cyclo[C(C(CH2)2)CHCHC(CH3)CHCH]/Ru(10-15) adsorption system was studied in rev-vdW-DF2, where its Bader charge on the adsorbate (net) equals -0.82 e, its ΔΦ upon adsorption (1 adsorbate per 1.69 nm²) equals -0.67 eV and its ω_max of the adsorbate (harmonic) equals 3089 1/cm.
Within rev-vdW-DF2, SiBr3 adsorbed on the W(110) surface (remark: some starts fell apart, so it may be short-lived) is found to have a Bader charge on the adsorbate (net) of -0.52 e, a ΔΦ upon adsorption (1 adsorbate per 1.14 nm²) of -0.03 eV and an ω_max of the adsorbate (harmonic) of 420 1/cm.
CH2F2 on the 0.25 ML fcc-O (2×2) precovered Ir(111) surface (molecular adsorption, coverage 0.98 nm⁻²) was studied in r2SCAN+rVV10, where its Bader charge on the adsorbate (net, positive for electron loss) equals 0.00 e and its adsorbate-induced work-function shift, Δφ equals -0.63 eV.
Within r2SCAN+rVV10, SiH2I2 adsorbed on α-cristobalite SiO2(101) with 4.9 Si-CH3 per nm² (coverage 0.61 per nm², intact) is found to have a Bader charge on the adsorbate (net, positive for electron loss) of 0.03 e and an adsorption-induced change in vacuum level, ΔE_vac of 0.15 eV.
adsorbed OH on a bare β-Mo2N (001) surface (molecular adsorption, coverage 0.69 nm⁻²) was studied in r2SCAN+rVV10 (remark: the surface is metastable, as it has a lower form), where its Bader charge on the adsorbate (net, positive for electron loss) equals -0.58 e, its adsorbate-induced work-function shift, Δφ equals 0.08 eV and its unsigned net spin moment of the adsorbate by Hirshfeld population analysis equals 0.00 μ_B.
Within rev-vdW-DF2, Ru(Me-amd)2(CO) adsorbed on Al-terminated RuAl(100) (Me-amd: N,N'-dimethylacetamidinate) is found to have a Bader charge on the adsorbate (net) of -2.39 e, a ΔΦ upon adsorption (1 adsorbate per 1.61 nm²) of -0.52 eV and an ω_max of the adsorbate (harmonic) of 3087 1/cm.
Within r2SCAN+rVV10, clean c-TaN(100) substrate, distorted, after HI adsorption (molecular adsorption, coverage 0.65 nm⁻²) (remark: the thin slab distorts; the surface is metastable, as it has a lower form; at best metastable, as a reacted form is lower in r2SCAN+rVV10) is found to have a Bader charge on the adsorbate (net, positive for electron loss) of 0.02 e and an adsorbate-induced work-function shift, Δφ of -0.22 eV.
SiCl4* on m-ZrO2(001) fluorinated with 7.5 bridging F per nm² (molecular adsorption, coverage 0.93 nm⁻²) was studied in r2SCAN+rVV10 (remark: at best metastable, as a reacted form is lower in r2SCAN+rVV10), where its Bader charge on the adsorbate (net, positive for electron loss) equals 0.04 e and its adsorption-induced change in vacuum level, ΔE_vac equals -0.37 eV.
Within rev-vdW-DF2, CH3CNCH2/RhAl(110) with mixed Al/Rh termination is found to have a Bader charge on the adsorbate (net) of -1.22 e, a ΔΦ upon adsorption (1 adsorbate per 1.01 nm²) of -0.58 eV and an ω_max of the adsorbate (harmonic) of 3036 1/cm.
Within rev-vdW-DF2, RhCl(CO) on I-precovered Rh(111) (4.0 I/nm²) (cell cross-section 1.01 nm^2) is found to have a Bader charge on the adsorbate (net) of -0.51 e, a ΔWF on adsorption of 0.38 eV and an ω_max of the adsorbate (harmonic) of 1773 1/cm.
adsorbed SiHCl3 on the NH-terminated TiN(111) surface, with NH groups occupying all of the next N positions (molecular adsorption, coverage 1.08 nm⁻²) was studied in r2SCAN+rVV10 (remark: an idealized termination), where its Bader charge on the adsorbate (net, positive for electron loss) equals 0.00 e and its adsorbate-induced work-function shift, Δφ equals -0.26 eV.
star-C4 adsorbed on Al/Ir-terminated IrAl(110) (star-C4: three bare carbon atoms around a fourth) was studied in rev-vdW-DF2, where its Bader charge on the adsorbate (net) equals -1.94 e, its ΔΦ upon adsorption (1 adsorbate per 1.02 nm²) equals -0.05 eV and its ω_max of the adsorbate (harmonic) equals 1098 1/cm.
trimethyl(pyrrolidino)silane adsorbed on Si0.5Ge0.5(100)-(2×1), with one H on each dimer atom (molecular adsorption, coverage 0.82 nm⁻²) was studied in r2SCAN+rVV10 (remark: one random arrangement of the alloy), where its Bader charge on the adsorbate (net, positive for electron loss) equals 0.01 e and its adsorption-induced change in vacuum level, ΔE_vac equals -0.28 eV.
Within r2SCAN+rVV10, Mo(NMe2)4 adsorbed on Si(100)-(2×1), with one H on each dimer atom (molecular adsorption, coverage 0.85 nm⁻²) (remark: the gap nearly closes, so it's sensitive to the cell and method) is found to have a Bader charge on the adsorbate (net, positive for electron loss) of 0.13 e and an adsorption-induced change in vacuum level, ΔE_vac of -0.71 eV.
Within r2SCAN+rVV10, HfCl4 adsorbed on bare Ag(111) (coverage 0.87 per nm², intact) is found to have a Bader charge on the adsorbate (net, positive for electron loss) of -0.25 e and an adsorbate-induced work-function shift, Δφ of 0.59 eV.
EtOH adsorbed on β-Si3N4(0001) with 6.0 OH and 6.0 NH per nm² (molecular adsorption, coverage 0.67 nm⁻²) was studied in r2SCAN+rVV10 (remark: the surface is metastable, as it has a lower form), where its Bader charge on the adsorbate (net, positive for electron loss) equals 0.04 e and its adsorption-induced change in vacuum level, ΔE_vac equals -0.70 eV.
Within rev-vdW-DF2, surface-bound NH on silicon-terminated NiSi2(111) is found to have a Bader charge on the adsorbate (net) of -1.28 e, a ΔΦ upon adsorption (1 adsorbate per 1.15 nm²) of -0.15 eV and an ω_max of the adsorbate (harmonic) of 3330 1/cm.
SiCl2OC(CH3)(CHC(CH3)(O)) adsorbed on Si-terminated MnP-type RhSi(011) (axes b < a < c) was studied in rev-vdW-DF2 (remark: some starts fell apart, so it may be short-lived), where its Bader charge on the adsorbate (net) equals -1.38 e, its ΔΦ upon adsorption (1 adsorbate per 1.58 nm²) equals 0.02 eV and its ω_max of the adsorbate (harmonic) equals 3062 1/cm.
Within r2SCAN+rVV10, hydroxylated wurtzite ZnO(0001) (5.6 bridging OH per nm²) with adsorbed CH4 (molecular adsorption, coverage 0.92 nm⁻²) (remark: the slab has an unscreened polarization field) is found to have a Bader charge on the adsorbate (net, positive for electron loss) of -0.02 e and an adsorption-induced change in vacuum level, ΔE_vac of 0.02 eV.
CH2CH2I adsorbed on the Ni(111) surface was studied in rev-vdW-DF2 (remark: some starts fell apart, so it may be short-lived), where its Bader charge on the adsorbate (net) equals -0.30 e, its ΔΦ upon adsorption (1 adsorbate per 0.85 nm²) equals 0.15 eV and its ω_max of the adsorbate (harmonic) equals 3072 1/cm.
Within r2SCAN+rVV10, C2F4 adsorbed on hydroxylated α-Al2O3(0001), with 15.3 bridging OH per nm² (coverage 0.73 per nm², intact) is found to have a Bader charge on the adsorbate (net, positive for electron loss) of -0.03 e and an adsorption-induced change in vacuum level, ΔE_vac of 0.21 eV.
Within r2SCAN+rVV10, Si(NMe2)4 adsorbed on bare Cu(111) (molecular adsorption, coverage 1.14 nm⁻²) is found to have a Bader charge on the adsorbate (net, positive for electron loss) of 0.01 e and an adsorbate-induced work-function shift, Δφ of -1.10 eV.
Within r2SCAN+rVV10, EtI adsorbed on hydroxylated monoclinic HfO2(-111), with 2.3 terminal OH and 2.3 bridging OH per nm² (molecular adsorption, coverage 0.76 nm⁻²) is found to have a Bader charge on the adsorbate (net, positive for electron loss) of 0.08 e and an adsorption-induced change in vacuum level, ΔE_vac of -0.40 eV.
H2S adsorbed on fluorinated MgO(111), with 13.1 bridging F per nm² (molecular adsorption, coverage 1.09 nm⁻²) was studied in r2SCAN+rVV10, where its Bader charge on the adsorbate (net, positive for electron loss) equals 0.01 e and its adsorption-induced change in vacuum level, ΔE_vac equals -0.08 eV.
PH adsorbed on the Co(0001) surface was studied in rev-vdW-DF2, where its Bader charge on the adsorbate (net) equals -0.19 e, its ΔΦ upon adsorption (1 adsorbate per 0.85 nm²) equals -0.32 eV and its ω_max of the adsorbate (harmonic) equals 2253 1/cm.
Within rev-vdW-DF2, SiH3SiH2SiH2 on Si-precovered (8.8 nm⁻²), Si-terminated C54-TiSi2(111) (cell cross-section 1.36 nm^2) is found to have a Bader charge on the adsorbate (net) of 0.19 e, a ΔWF on adsorption of -0.25 eV and an ω_max of the adsorbate (harmonic) of 2158 1/cm.
SiClN(CH3)2 adsorbed on Si-terminated NbSi2(10-12) was studied in rev-vdW-DF2, where its Bader charge on the adsorbate (net) equals -0.65 e, its ΔΦ upon adsorption (1 adsorbate per 1.53 nm²) equals -0.39 eV and its ω_max of the adsorbate (harmonic) equals 3032 1/cm.
Within rev-vdW-DF2, atomic H adsorbed on Si-terminated CoSi2(111) precovered with 3.6 CO per nm² (1.12 nm² cell) is found to have a Bader charge on the adsorbate (net) of -0.60 e, a ΔWF on adsorption of 0.05 eV and an ω_max of the adsorbate (harmonic) of 2034 1/cm.
adsorbed MoF6 on Mo(110) with preadsorbed CH3 at 3.6 per nm² (cell cross-section 1.12 nm^2) was studied in rev-vdW-DF2 (remark: it may split as it lands), where its Bader charge on the adsorbate (net) equals -1.42 e, its ΔWF on adsorption equals 1.30 eV and its ω_max of the adsorbate (harmonic) equals 644 1/cm.
AlCl3 on clean hexagonal La2O3(0001) (molecular adsorption, coverage 0.83 nm⁻²) was studied in r2SCAN+rVV10, where its Bader charge on the adsorbate (net, positive for electron loss) equals 0.00 e and its adsorption-induced change in vacuum level, ΔE_vac equals 0.96 eV.
Within r2SCAN+rVV10, WF6 adsorbed on a free monolayer of MoS2, with one top S in 16 missing (coverage 0.72 per nm², intact) is found to have a Bader charge on the adsorbate (net, positive for electron loss) of -0.05 e and an adsorption-induced change in vacuum level, ΔE_vac of -0.02 eV.
Within rev-vdW-DF2, Co(tmeda)Cl adsorbed on Co/Si-terminated CoSi(100) (tmeda: tetramethylethylenediamine) is found to have a Bader charge on the adsorbate (net) of -0.40 e, a ΔΦ upon adsorption (1 adsorbate per 1.56 nm²) of -1.09 eV and an ω_max of the adsorbate (harmonic) of 3071 1/cm.